First-principles data

| compound | symmetry | case | functional | remark | total spin population on the C atoms [electrons] | total spin population on the Mn atoms [electrons] | total spin population on the Si atoms [electrons] |
|---|---|---|---|---|---|---|---|
| 4H-silicon carbide | P6$_{3}$mc, No. 186 | Mn dopant on a Si site, 4H polytype, charge 0, spin 3/2, on the hexagonal site of Si, about C3v symmetry | r2SCAN on HSE06 geometries | may be spin-contaminated | -0.26 | 3.05 | 0.21 |